Compound  Symmetry  Theory  Remark  Highest Γ-point phonon frequency [1/cm]
B2 NiAl  Pm-3m  PET-OMat-S (machine-learned potential)  without LO-TO splitting  293